First-principles data

PBE+D3(BJ) predicts that ordered AlAs0.5P0.5 in P-4m2 has an enthalpy of mixing ΔH_mix from the F-43m end members AlAs and AlP of 7.346 meV atom⁻¹.
LDA gives ordered AlAs0.75P0.25 in P-43m (remark: doubtful: it includes the strain energy of another functional's geometry) an enthalpy of mixing ΔH_mix from the F-43m end members AlAs and AlP of 4.849 meV atom⁻¹.